Simulation summary

| Formula | Space group | Functional | Result |
|---|---|---|---|
| rhombohedral Li₆CdPb | R-3m, rhombohedral | r²SCAN | average Bader charge of Li 0.84 e; average Bader charge of Cd -2.25 e; average Bader charge of Pb -2.82 e |
| monoclinic Am₂TaVO₆ | P2₁/c, monoclinic | r2SCAN+U | average Bader charge of Am 1.85 e; average Bader charge of Ta 2.90 e; average Bader charge of V 1.58 e; average Bader charge of O -1.36 e |
| Hf2Fe3Co | R-3m | r²SCAN | average Bader charge of Hf 1.33 e; average Bader charge of Fe -0.59 e; average Bader charge of Co -0.88 e |
| Mg2IrGe2 | C2/m | r²SCAN | average Bader charge of Mg 1.61 e; average Bader charge of Ir -1.93 e; average Bader charge of Ge -0.64 e |
| tetragonal LaMg₂Ni₂ | I4/mmm, tetragonal | r²SCAN | average Bader charge of La 1.37 e; average Bader charge of Mg 1.36 e; average Bader charge of Ni -2.05 e |
| triclinic CuFeIBr₃ | P1, triclinic | r2SCAN+U+rVV10 | average Bader charge of Cu 0.56 e; average Bader charge of Fe 1.30 e; average Bader charge of I -0.34 e; average Bader charge of Br -0.51 e |
| rhombohedral K₄Ce₃MnSe₈ | R-3m, rhombohedral | r2SCAN+rVV10 | average Bader charge of K 0.80 e; average Bader charge of Ce 1.85 e; average Bader charge of Mn 1.22 e; average Bader charge of Se -1.24 e |
| tetragonal Ti₅Nb₂Au | I4/mmm, tetragonal | r²SCAN | average Bader charge of Ti 0.77 e; average Bader charge of Nb -0.81 e; average Bader charge of Au -2.24 e |
| hexagonal LaNi₃Al₂ | P6/mmm, hexagonal | r²SCAN | average Bader charge of La 1.40 e; average Bader charge of Ni -1.43 e; average Bader charge of Al 1.45 e |
| AuTeO4 | Cmmm | r2SCAN+rVV10 | average Bader charge of Au 1.14 e; average Bader charge of Te 3.10 e; average Bader charge of O -1.06 e |
| orthorhombic CuAgIn | Pnma, orthorhombic | r²SCAN | average Bader charge of Cu -0.16 e; average Bader charge of Ag -0.18 e; average Bader charge of In 0.34 e |
| Pt6GaSn | I-42m | r²SCAN | average Bader charge of Pt -0.38 e; average Bader charge of Ga 0.96 e; average Bader charge of Sn 1.29 e |
| rhombohedral YMg₃Co₈ | R3m, rhombohedral | r²SCAN | average Bader charge of Y 1.49 e; average Bader charge of Mg 1.56 e; average Bader charge of Co -0.77 e |
| rhombohedral MgPt₆Al₈ | R-3, rhombohedral | r²SCAN | average Bader charge of Mg 1.62 e; average Bader charge of Pt -3.00 e; average Bader charge of Al 2.05 e |
| Rb2US3 | C2/m | r2SCAN+rVV10 | average Bader charge of Rb 0.80 e; average Bader charge of U 2.12 e; average Bader charge of S -1.24 e |
| orthorhombic BaPt₃GaSi | Cmcm, orthorhombic | r²SCAN | average Bader charge of Ba 1.37 e; average Bader charge of Pt -1.19 e; average Bader charge of Ga 0.59 e; average Bader charge of Si 1.62 e |